First-principles data

1. PdTl2F6 [Fm-3m], (110) surface, 9.0 Å film: GGA-PBEsol computed smallest direct gap 1.665 eV
2. HfTl2Se3 [P2_1/m], (010)-oriented surface, 5.9 Å film: HSE computed smallest direct gap 2.246 eV
3. Zn2HgS3 [Imm2]: N12-SX computed smallest direct gap 2.111 eV
4. SrH2PbO2Br2 [Cm], (010)-oriented surface, 10.1 Å film: HSE computed smallest direct gap 4.316 eV